Simulation summary

At the transition-state theory on optB88-vdW//r2SCAN+rVV10 (no better than guessing on published processes) level, the initial uptake of bis(tert-butylimido)bis(dimethylamido)molybdenum after the inhibitor trimethoxy(propyl)silane (100 Pa; a layer with a one-molecule gap in each cell wherever it stays) on bare TiN(100) vs. a-SiO₂, σ(OH) = 4.1 nm⁻² (precursor gas at 10 Pa) (remark: r2SCAN+rVV10 missed its lab check on sticking probabilities; first steps on ideal surfaces, not a film's selectivity; one patch of a glass that a learned potential made; the slab has a lower form; this approach missed its lab check on selectivity; uptake on SiO2 may be too high; uptake on TiN(100) may be too high) shows a log10 of the uptake rate on TiN(100) over that on SiO2 (250 °C) of 5.4 and a log10 of the uptake rate on TiN(100) over that on SiO2 (350 °C) of 6.1.